Computed values

DFT (PBEsol) gives trigonal cadmium monosulfide (CdS) [P3m1] a wavenumber of the lowest-lying optical phonon at the Brillouin zone centre (negative if imaginary) of 22.38 cm-1.
DFT (PBEsol) gives hexagonal NbNiAs [P-62m] a wavenumber of the lowest-lying optical phonon at the Brillouin zone centre (negative if imaginary) of 118.3 cm-1.
DFT (PBEsol) predicts that orthorhombic copper silver sulfide (AgCuS) [Cmcm] (under biaxial strain of -1% in the (001) plane) has a wavenumber of the lowest-lying optical phonon at the Brillouin zone centre (negative if imaginary) of 33.95 cm-1.
PET-MAD-S 1.6 (machine-learned potential) gives monoclinic As3N5 [C2/c] a wavenumber of the lowest-lying optical phonon at the Brillouin zone centre (negative if imaginary) of -190.0 cm-1.
vdW-DF-cx predicts that cubic In2Pb [Fm-3m] has a wavenumber of the lowest-lying optical phonon at the Brillouin zone centre (negative if imaginary) of 82.18 cm-1.
PET-OMat-S (machine-learned potential) gives orthorhombic Pd2In3Bi [Fmm2] a wavenumber of the lowest-lying optical phonon at the Brillouin zone centre (negative if imaginary) of 54.58 cm-1.
SevenNet-0 (machine-learned potential) gives tetragonal Rb2NbO3F [I4mm] a wavenumber of the lowest-lying optical phonon at the Brillouin zone centre (negative if imaginary) of -113.5 cm-1.
DFT (PBEsol) gives tetragonal CaIn2Pb [P4/mmm] a wavenumber of the lowest-lying optical phonon at the Brillouin zone centre (negative if imaginary) of 59.14 cm-1.
PET-OMAD-S+D3(BJ) (machine-learned potential) predicts that monoclinic K2Li2HfTe4 [C2/m] has a wavenumber of the lowest-lying optical phonon at the Brillouin zone centre (negative if imaginary) of 61.30 cm-1.
rev-vdW-DF2 gives tetragonal ordered AlP0.5As0.5 [P-4m2] a wavenumber of the lowest-lying optical phonon at the Brillouin zone centre (negative if imaginary) of 118.4 cm-1.
PET-OMat-S (machine-learned potential) gives orthorhombic SrPtAs2 [Cmcm] a wavenumber of the lowest-lying optical phonon at the Brillouin zone centre (negative if imaginary) of 38.06 cm-1.
PET-OMat-S (machine-learned potential) predicts that orthorhombic Au2Pd2SnBi [Cmcm] has a wavenumber of the lowest-lying optical phonon at the Brillouin zone centre (negative if imaginary) of 25.28 cm-1.
r2SCAN+D3(BJ)-ATM gives CsNbO3 [R3m] a wavenumber of the lowest-lying optical phonon at the Brillouin zone centre (negative if imaginary) of 156.3 cm-1, a mean electronic dielectric constant ε∞ of 4.408, a static refractive index n(0) averaged over directions of 2.099 and a ne − no of -0.188.
PET-OMat-S (machine-learned potential) predicts that Ba2Li6In [P-3m1] has a wavenumber of the lowest-lying optical phonon at the Brillouin zone centre (negative if imaginary) of 62.31 cm-1.
DFT (PBEsol) predicts that hexagonal LiTaO2 [P63/mmc] has a wavenumber of the lowest-lying optical phonon at the Brillouin zone centre (negative if imaginary) of 53.83 cm-1, a mean electronic dielectric constant ε∞ of 7.718 and a static refractive index n(0) averaged over directions of 2.778.
PET-OMAD-S (machine-learned potential) gives tetragonal LaTa2Ge2 [I4/mmm] a wavenumber of the lowest-lying optical phonon at the Brillouin zone centre (negative if imaginary) of 110.0 cm-1.